Formula & Method & Interface energy [J/m²] \\
\hline
β-Ga$_{2}$O$_{3}$(001) covered by PdAs$_{2}$ & r2SCAN & 1.48 \\
ZnO(0001) covered by RhGe & r2SCAN & 1.51 \\
ZnO(000$\bar{1}$) covered by BaSi$_{6}$ & r2SCAN & -3.43 \\
Si(110) covered by CaSi, with N segregation & r2SCAN & -0.02 \\